Calculated properties

1. Sb₄Se₃Te₃ (space group C2/m, no. 12), two-dimensional (2D) nanosheet, thickness 1 layer: SCAN valence band maximum below the vacuum level 5.29 eV
2. Ga3As2Sb (space group Imm2), (010) surface, 18.5 Å film: revPBE valence band maximum below the vacuum level 4.34 eV
3. LaGaO₃ (lanthanum gallate), (100)-oriented slab, slab thickness of about 8 Å: SCAN valence band maximum below the vacuum level 6.28 eV
4. MgC₂ (magnesium acetylide) (space group I4/mmm, no. 139), (001) surface plane, 5.6 Å slab: PBEsol valence band maximum below the vacuum level 6.88 eV
5. NaAlAsI(110) surface (space group Fmmm, no. 69), 5.9 Å slab: LDA valence band maximum below the vacuum level 4.57 eV
6. GaTeCl (space group Pnnm, no. 58), two-dimensional (2D) nanosheet, thickness 1 layer: HSE06@PBE valence band maximum below the vacuum level 7.01 eV
7. In₂S₃ (indium(III) sulfide) (space group R3̄m, no. 166), two-dimensional (2D) nanosheet, layer count 2: r²SCAN+D4 valence band maximum below the vacuum level 7.09 eV
8. In₆AsP₂Sb₃(101̄0) surface (space group P31m, no. 157), 6.7 Å slab: PBE valence band maximum below the vacuum level 5.01 eV
9. Ga₃AsSb₂(112̄0) surface (space group P3m1, no. 156), 6.3 Å slab: PBE valence band maximum below the vacuum level 4.60 eV
10. 3C-silicon carbide(110) surface, 4.7 Å layer with hydrogen surface passivation: PBE0@PBE valence band maximum below the vacuum level 6.23 eV
11. zinc-blende gallium antimonide(110) surface, 17.3 Å slab: HSE06 valence band maximum below the vacuum level 4.84 eV [measured: ionisation energy = 4.76 eV (single crystal, (110) face, photoelectric threshold)]
12. SnZnSe2 (space group R3m), sheet, 1 layer: PBE0@PBE (remark: doubtful) valence band maximum below the vacuum level 6.26 eV
13. ZrO₂ (zirconium dioxide) (space group P4₂/nmc, no. 137), (100) surface plane, 9.0 Å slab: r2SCAN valence band maximum below the vacuum level 5.34 eV
14. AlNbO₄ (aluminium niobate) (space group Cmmm, no. 65), (010) surface plane, 9.9 Å slab: PBE valence band maximum below the vacuum level 7.06 eV
15. Zn₂SSe(010) surface (space group Pmc2₁, no. 26), 20.5 Å slab: PBE0@PBE valence band maximum below the vacuum level 6.82 eV
16. Mg₂Si (magnesium silicide) (space group Fm3̄m, no. 225), (111) surface plane, 18.3 Å slab: PBE valence band maximum below the vacuum level 3.23 eV
17. Ga₂TeSe (space group R3m, no. 160), two-dimensional (2D) nanosheet, layer count 3: LDA (remark: doubtful) valence band maximum below the vacuum level 4.61 eV
18. WTeS (space group C2/m, no. 12), two-dimensional (2D) nanosheet, layer count 2: vdW-DF2 valence band maximum below the vacuum level 4.83 eV
19. In₂AlAs₃(100) surface (space group I4̄m2, no. 119), 4.3 Å slab: LDA valence band maximum below the vacuum level 5.40 eV
20. In₂TeSe (space group Cm, no. 8), two-dimensional (2D) nanosheet, layer count 2: HSE06@PBE (remark: doubtful) valence band maximum below the vacuum level 5.72 eV
21. Na₂Se₃ (sodium triselenide) (space group Cmc2₁, no. 36), (110) surface plane, 11.6 Å slab: PBEsol valence band maximum below the vacuum level 4.75 eV
22. α-magnesium dichloride, two-dimensional (2D) nanosheet, layer count 4: PBE+D3(BJ) valence band maximum below the vacuum level 8.06 eV
23. Mg₃P₂ (magnesium phosphide) (space group P3̄m1, no. 164), (101̄1) surface plane, 12.5 Å slab: optB88-vdW valence band maximum below the vacuum level 5.91 eV
24. GaAlN2 (space group R3m), (11-20) surface, 7.8 Å film: PBE+D4 valence band maximum below the vacuum level 5.60 eV